At the PBEsol level, a neutral Ru-on-P antisite in LaRu4P12 [Im-3] (34-atom cell) shows a mean density of states in a window of roughly ±0.4 eV centred on EF of 0.281 states/eV per atom.

At the LDA level, a neutral vacant Pt site (VPt) in Pb2GaHg2Pt [R-3m] (calculated in a cell of 24 atoms) shows a mean density of states in a window of roughly ±0.4 eV centred on EF of 0.417 states/eV per atom.

According to PBEsol, Mo3Ti3C2N4 [P3m1] has a mean density of states in a window of roughly ±0.4 eV centred on EF of 0.424 states/eV per atom.

At the r2SCAN level, CrMoN2 [P-3m1] shows a mean density of states in a window of roughly ±0.4 eV centred on EF of 0.631 states/eV per atom.

According to r2SCAN, a neutral N interstitial defect (N_i) in tungsten hemiboride (W2B) [I4/mcm] (biaxial ε∥ = -2% on (001), 24 atoms/cell) has a mean density of states in a window of roughly ±0.4 eV centred on EF of 0.481 states/eV per atom.

According to PBEsol, a (10-10)-oriented surface of hcp platinum (9.6 Å thick film) has a mean density of states in a window of roughly ±0.4 eV centred on EF of 1.280 states/eV per atom.

According to LDA (VWN), Zn on a lattice site (ZnNi) in nickel (Ni) [I4/mmm] (doped with 12.5% zinc and biaxially strained by +1.5% in the (001) plane) has a mean density of states in a window of roughly ±0.4 eV centred on EF of 1.398 states/eV per atom, a near-EF spin polarization of -43.82 %, a total spin magnetic moment of the cell of 3.091 μ_B and a maximum site-projected spin moment of 0.492 μ_B.

According to PBE, Cr3Fe3Ge2 [P-6m2] has a mean density of states in a window of roughly ±0.4 eV centred on EF of 1.015 states/eV per atom, a near-EF spin polarization of 0.46 % and a maximum site-projected spin moment of 1.923 μ_B.

At the PBEsol level, a neutral vacant Si site (VSi) (site 2 of 14) in GeSi14C [P3m1] (calculated in a cell of 48 atoms) shows a mean density of states in a window of roughly ±0.4 eV centred on EF of 0.137 states/eV per atom.

According to r2SCAN, Ag substituting for Pt in FePtNi6 [P4/mmm] (1 in 4) has a mean density of states in a window of roughly ±0.4 eV centred on EF of 0.880 states/eV per atom, a near-EF spin polarization of -64.73 %, a total spin magnetic moment of the cell of 31.01 μ_B and a maximum site-projected spin moment of 3.178 μ_B.

At the revPBE level, Co3MnSi4 [R3] shows a mean density of states in a window of roughly ±0.4 eV centred on EF of 0.621 states/eV per atom, a near-EF spin polarization of -27.23 % and a maximum site-projected spin moment of 0.636 μ_B.

According to r2SCAN+SOC, Cu3CdTh8 [P422] has a mean density of states in a window of roughly ±0.4 eV centred on EF of 1.097 states/eV per atom.